Calculated properties

1. tetragonal La2BiTe3 (space group P-4m2): r2SCAN+rVV10 formation energy from the elements -1.55 eV atom⁻¹
2. monoclinic Zn4Sn2SeS3Cl8 (space group P2/c): an independent-particle absorption spectrum (r2SCAN+rVV10, shifted to HSE06's gap) calculated absorption onset relative to the band gap 0.42 eV, birefringence at a wavelength of 589 nm 0.021, index of refraction n for 589 nm light 2.10
3. Gd9Ti6NbO28 (space group Pm): r²SCAN atomic volume 12.5 Å^3/atom
4. rhombohedral In6WO12 (space group R-3): r2SCAN with the gap of HSE06, with independent particles 633 nm k value of the film 0.00, film n at 633 nm 2.17
5. tetragonal CaNiCuP2 (space group I-4m2): PBEsol square-wire resistivity ρ (w = 8 nm, T = 300 K) 30.6 μΩ cm
6. tetragonal KMgP (space group P4/nmm): r2SCAN+rVV10 crystal density 2.13 g/cm3, energy relative to competing phases -172 meV per atom, atomization energy per atom 2.91 eV atom⁻¹
7. tetragonal CaAg5Cd (space group I-4m2): r²SCAN intrinsic resistivity at 300 K 8.7 μΩ cm
8. triclinic MgNb6O16 (space group P1), temperature: 300: r²SCAN c-axis phonon thermal conductivity κph at T = 300 K (Boltzmann transport equation, r²SCAN meta-GGA) 5.27 W/(m·K)
9. Na2AlGeO3N (space group Pmn21): a calculation of effective masses (r2SCAN on HSE06's structure, without spin-orbit coupling) splitting between the spin-up and spin-down conduction band minima 0.00 eV, vertical energy gap from the conduction band edge to the next band up 3.05 eV, closest approach in energy of the top valence band to the next lower band around the VBM 0.00 eV, hole effective mass in the lightest direction 1.07 m0, highest hole effective mass in any crystal direction 24.23 m0, depth of the highest opposite-spin valence state below the valence band maximum 0.00 eV
10. Mg2ZnAs2 (space group Fdd2): r²SCAN optical dielectric constant calculated with r2SCAN 10.24
11. Zr3ON (space group R-3), (10-14) surface: r²SCAN surface energy 1.97 J/m2
12. rhombohedral GaSi2 (space group R-3m): r²SCAN crystal density 3.35 g/cm3, energy relative to competing phases 103 meV per atom, atomization energy per atom 3.96 eV atom⁻¹, electronic density of states at the Fermi level N(EF) 0.16 per eV per atom
13. YZnGe (space group P63/mmc), (10-13) surface: r²SCAN surface energy 1.31 J/m2
14. cubic BaAgCrTeO6 (space group F-43m): HSE06 calculated smallest direct band-gap energy Eg,dir 2.13 eV
15. Ba7Bi8O24 (space group P-4m2): r²SCAN net spin moment 0.00 μB/atom
16. trigonal BiGeAsO6(0001) slab (space group P312): r²SCAN surface energy 0.83 J/m2
17. CaGa2O4 (space group P21/m), temperature: 300, carriers: electrons, doping: 19: AMSET in r2SCAN with spin-orbit coupling electron mobility at 300 K (AMSET) 134 cm²/(V s), Seebeck coefficient calculated with AMSET at 300 K and an electron concentration of 10¹⁹ cm⁻³ -141 μV K⁻¹, n-type PF_max at 300 K calculated with AMSET 3.4 μW/(cm K²)
18. monoclinic MgBe2S3 (space group Cc), temperature: 300: r2SCAN+rVV10 c-axis phonon thermal conductivity κph at T = 300 K (Boltzmann transport equation, r²SCAN meta-GGA) 23.75 W/(m·K)
19. monoclinic AlVO4 (space group C2/m): r2SCAN+U modulus of elasticity in shear 88 GPa, Young modulus 226 GPa
20. cubic In4SnS4 (space group Pa-3): HSEsol formation energy from the elements -0.60 eV atom⁻¹
21. PbSiAsO6 (space group P312): r2SCAN+rVV10 modulus of elasticity in shear 84 GPa, Young modulus 216 GPa
22. cubic VCo (space group Pm-3m): r²SCAN incompressibility 210 GPa
23. cubic Co2P(210) slab (space group Fm-3m), treated as non-magnetic: PBEsol surface energy 2.53 J/m2
24. 9R-Si: r2SCAN, quasi-harmonic to first order αV/3 at 300 K (r2SCAN) 2.9 ppm/°C, r²SCAN mean coefficient of linear thermal expansion (CLTE) between 300 and 1000 K 3.9 ppm/°C, thermodynamic Gruneisen parameter γth at T = 300 K from the r2SCAN meta-GGA 0.51, r2SCAN thermal pressure coefficient at 300 K 0.83 MPa/K, r2SCAN lattice thermal expansion coefficient (1/a)(da/dT) at 300 K 2.8 ppm/°C, linear thermal expansion coefficient along the b axis at 300 K (r2SCAN) 2.8 ppm/°C [expt.: Si (Fd-3m): Grüneisen parameter 0.46 (thermal Grüneisen parameter); Si (cubic, Fd-3m): linear thermal expansion coefficient 2.56 10⁻⁶/K (300 K); Si (diamond structure, Fd-3m): linear thermal expansion coefficient 2.6 10⁻⁶/K (298 K)]